Task: estimate the LDA result for In₂BSbAs₂ in Imm2, no. 44 (ε_[100] = +1%, uniaxial).
Answer: D(E) averaged from about 0.2 eV below to about 0.2 eV above E_F 0.119 states/eV per atom

Task: estimate the PBEsol result for W3TaB4 in Amm2 (+2% biaxial strain in the (100) plane).
Answer: D(E) averaged from about 0.2 eV below to about 0.2 eV above E_F 0.336 states/eV per atom, E_strain 15.85 meV atom⁻¹ and average in-plane stress (σ_xx + σ_yy)/2 (tensile > 0) 11.81 GPa

Q: What does r²SCAN give for niobium dicarbide in P6/mmm, no. 191?
A: The D(E) averaged from about 0.2 eV below to about 0.2 eV above E_F is 0.439 states/eV per atom and the average v_F is 8.377 10⁵ m/s.

Task: estimate the optB88-vdW result for Hf₃C₂ in P4/mbm, no. 127 (remark: doubtful).
Answer: D(E) averaged from about 0.2 eV below to about 0.2 eV above E_F 0.619 states/eV per atom

Q: What does PBEsol give for Si₅C₃ in P4̄m2, no. 115 (at 1.5 GPa) (remark: doubtful)?
A: The D(E) averaged from about 0.2 eV below to about 0.2 eV above E_F is 0.237 states/eV per atom.

Q: What does PBEsol give for FeCoPt5 in R3m (+1% uniaxial strain along [0001])?
A: The D(E) averaged from about 0.2 eV below to about 0.2 eV above E_F is 0.999 states/eV per atom, the spin polarisation of the electronic states near the Fermi level is -22.63 %, the maximum site-projected spin moment is 2.927 μB, the E_strain is 1.203 meV atom⁻¹ and the uniaxial stress (tension positive) is 3.001 GPa.

Q: What does PBEsol give for Gd₆CoTe₂ in P6̄2m, no. 189 (-3% [0001] uniaxial strain, lateral dimensions fixed)?
A: The D(E) averaged from about 0.2 eV below to about 0.2 eV above E_F is 1.144 states/eV per atom, the spin polarisation of the electronic states near the Fermi level is -16.17 %, the maximum site-projected spin moment is 6.922 μB, the E_strain is 8.035 meV atom⁻¹ and the uniaxial stress (tension positive) is -3.328 GPa.

Q: What does rev-vdW-DF2 give for CaAg6Ge2 in P4/mmm?
A: The D(E) averaged from about 0.2 eV below to about 0.2 eV above E_F is 0.291 states/eV per atom.

Task: estimate the r2SCAN+rVV10 result for zeta′-Au₅Sn (biaxially strained by +1.5% in the (0001) plane) (remark: doubtful: the k-mesh, or the interpolation on it, may be too coarse).
Answer: D(E) averaged from about 0.2 eV below to about 0.2 eV above E_F 0.294 states/eV per atom

Q: What does GFN1-xTB (tight binding) give for ordered Sn₀.₅Si₃.₅C in Cm, no. 8 (biaxially strained by -1.6% in the (001) plane)?
A: The D(E) averaged from about 0.2 eV below to about 0.2 eV above E_F is 0.061 states/eV per atom.

Task: estimate the r²SCAN result for MoNi₅ in P6̄2m, no. 189 (at 5 GPa).
Answer: D(E) averaged from about 0.2 eV below to about 0.2 eV above E_F 1.079 states/eV per atom

Task: estimate the OFR2 result for Li₄Ag₃ in I4/mmm, no. 139.
Answer: D(E) averaged from about 0.2 eV below to about 0.2 eV above E_F 0.308 states/eV per atom

Task: estimate the LDA result for YZnAl in P63/mmc (-2.4% biaxial strain in the (0001) plane) (remark: doubtful: the average over energy may be far from the value at the Fermi level itself, and can even change the other way).
Answer: D(E) averaged from about 0.2 eV below to about 0.2 eV above E_F 0.593 states/eV per atom

Task: estimate the r²SCAN result for V2MoAl in P42/mmc.
Answer: D(E) averaged from about 0.2 eV below to about 0.2 eV above E_F 1.371 states/eV per atom

Task: estimate the TPSS result for hcp aluminum in P6₃/mmc, no. 194.
Answer: D(E) averaged from about 0.2 eV below to about 0.2 eV above E_F 0.409 states/eV per atom, average v_F 14.92 10⁵ m/s and relative energy vs. the Pm3̄n polymorph -50.83 meV atom⁻¹

Q: What does OFR2 give for double perovskite Ba₂CuOsO₆?
A: The D(E) averaged from about 0.2 eV below to about 0.2 eV above E_F is 0.676 states/eV per atom, the spin polarisation of the electronic states near the Fermi level is 54.82 % and the maximum site-projected spin moment is 0.881 μB.

Task: estimate the PBEsol+SOC result for V₃Se₄Te₂ in P6̄m2, no. 187.
Answer: D(E) averaged from about 0.2 eV below to about 0.2 eV above E_F 0.597 states/eV per atom, maximum site-projected spin moment 0.874 μB and maximum magnitude of the site-projected orbital moment 0.022 μB

Q: What does r²SCAN give for FePtPd₃Ni₃ in Pmm2, no. 25?
A: The D(E) averaged from about 0.2 eV below to about 0.2 eV above E_F is 0.952 states/eV per atom, the spin polarisation of the electronic states near the Fermi level is -66.89 % and the maximum site-projected spin moment is 3.335 μB.

Task: estimate the PBEsol result for ordered ZnGa₀.₅In₀.₅ in Pmma, no. 51.
Answer: D(E) averaged from about 0.2 eV below to about 0.2 eV above E_F 0.341 states/eV per atom

Q: What does HISS give for FePt₂Ni in Pmmm, no. 47?
A: The D(E) averaged from about 0.2 eV below to about 0.2 eV above E_F is 0.338 states/eV per atom, the spin polarisation of the electronic states near the Fermi level is -30.87 % and the maximum site-projected spin moment is 3.631 μB.

Task: estimate the MS-B86bl result for MoTe₂F in R3̄m, no. 166 (cell parameters taken from CrTe₂F).
Answer: D(E) averaged from about 0.2 eV below to about 0.2 eV above E_F 0.651 states/eV per atom, average v_F 3.717 10⁵ m/s, spin polarisation of the electronic states near the Fermi level 12.55 % and maximum site-projected spin moment 1.499 μB

Q: What does LDA give for SrScS₂ in R3̄m, no. 166?
A: The D(E) averaged from about 0.2 eV below to about 0.2 eV above E_F is 0.409 states/eV per atom and the average v_F is 5.409 10⁵ m/s.

Q: What does r²SCAN give for NiSn₂Bi in P2₁/m, no. 11?
A: The D(E) averaged from about 0.2 eV below to about 0.2 eV above E_F is 0.525 states/eV per atom.

Q: What does WC give for CaPdP in P6₃/mmc, no. 194 ((101̄0) in-plane biaxial strain of +2%, no out-of-plane cell relaxation)?
A: The D(E) averaged from about 0.2 eV below to about 0.2 eV above E_F is 0.620 states/eV per atom.